Calculated properties

Task: estimate the DD-PBE0 result for substitutional hydrogen on an oxygen site (H_O) in amorphous InGaZnO4 (remark: a learned potential made the glass; not checked against measurements; in r2SCAN it would probably ionise first at some sites).
Answer: site-to-site standard deviation of the minimum single-hop barrier from metal-bound H to a hydroxyl, q = +1 0.28 eV and spread (1σ) over sites in the smallest single-hop diffusion barrier of H among the cations, charge state +1 0.65 eV

Q: What does r2SCAN on r2SCAN+rVV10 geometries give for a slab model of the tetragonal HfO2 (112) surface (P42/nmc, free-standing, 8 cation layers) (1 adsorbed H2O per face per 36 Å² surface unit cell, indices based on a 3.6 × 3.6 × 5.2 Å unit cell) (remark: not checked against measurements; it may have no barrier to the lower form; only metastable)?
A: The energy measured from the monoclinic (P21/c) bulk and a reservoir of free H2O at 0 K is 338.4 meV per cation.

Q: What does B3LYP-D4/C-PCM with no outer waters give for Sb(C4H3O6)(OH)⁻ (aq) (distorted trigonal pyramidal, singlet, ligand bound by 1 alcohol O and 1 carboxyl O, protonated at alcohol O; ligand, in any protonation state: L-tartrate)?
A: The bond length from Sb to the ligand's alcohol O is 2.019 Å, the antimony–carboxyl oxygen bond length is 2.101 angstrom and the Sb–O(hydroxo) bond length is 1.984 angstrom.

Task: estimate the rev-vdW-DF2//r2SCAN+rVV10 result for the reaction Mg* + Cl* + Hacnac(g) → Mg(acnac)* + HCl(g) (acnac = 4-iminopent-2-en-2-olate) at a top Mg atom (originally bonded to 5 Cl) on MgCl2(10-14) (cell area 1.56 nm²) (remark: not checked against measurements).
Answer: energy change on ligand uptake 0.10 eV

Task: estimate the optB88-vdW//rev-vdW-DF2 result for H2 adsorption on Ru/Si-terminated CsCl-type RuSi(110) (remark: the same calculation in rev-vdW-DF2 missed its lab check on binding energies).
Answer: harmonic Gibbs free energy of adsorption at 10 Pa and 200 °C 0.72 eV, harmonic Gibbs free energy of adsorption at 10 Pa and 300 °C 0.92 eV and harmonic Gibbs free energy of adsorption at 10 Pa and 400 °C 1.12 eV

Q: What does rev-vdW-DF2 give for Al(N(CH3)2)F2 fragment on the aluminum/Ni-terminated NiAl(110) surface?
A: The longest Al–F bond in the adsorbed species is 1.81 angstrom.

Task: estimate the transition-state theory on rev-vdW-DF2//r2SCAN+rVV10 result for the reaction C2H3O2* + H2O → AcOH + OH* at a full inhibitor layer of acetic acid (bound by AcOH + NH2* → C2H3O2* + NH3; 4.3 per nm²) on amorphous Si3N4 with 4.3 NH2 and 4.3 NH per nm² (1.16 nm² cell, gas at 10 Pa) (remark: r2SCAN+rVV10 missed its lab check on layers' densities and losses; its edge-sharing tetrahedra may be unusually reactive; one patch of a glass that a learned potential made; the saddle covers only part of the step; the slab has a lower form; the top comes before the co-reactant splits).
Answer: Arrhenius Ea of the reaction from the adsorbed state at 250 °C 0.88 eV, log10 of the first-order rate constant for reaction of the adsorbed species, in s⁻¹, at 250 °C 2.8, log10 of the back-reaction rate constant in s⁻¹ at 250 °C 0.8 and lg of the reactive collision probability at the surface at 250 °C -8.8

Task: estimate the rev-vdW-DF2 result for H2O adsorbed on Si-terminated t-MoSi2(112).
Answer: change in zero-point energy upon adsorption 0.08 eV, adsorbate net charge from Bader charge analysis -0.01 e, ΔΦ (after minus before adsorption) at one adsorbate per 1.24 nm² -0.59 eV and upper end of the adsorbate's harmonic vibrational spectrum 3624 cm^-1